First-principles data

Compound  Space group  System  Theory  Remark  Result
VC (vanadium carbide)  Fm-3m, #225  B_i migration, B in 2-fold C coordination at the rate-determining saddle point for three-dimensional diffusion  r2SCAN  run without spin, though r2SCAN would give the crystal moments  shortest boron-carbon distance 1.45 Å; separation of the boron atom from the closest ideal B-neighboring vanadium lattice site 1.47 Å; B hop length 2.08 Å
gaseous BMe3(thf)⁺  -  doublet, cation of: trimethyl(tetrahydrofuran)boron  ωB97X-D3(BJ)  -  length of the shortest bond between central B and ligand C 1.571 Å; center-to-ligand d_max(B–C) 2.183 Å; distance between the boron and oxygen atoms 1.486 Å; smallest ∠(C–B–C) 98 degrees; largest ∠C–B–C 125 degrees; narrowest C–B–O angle 98 degrees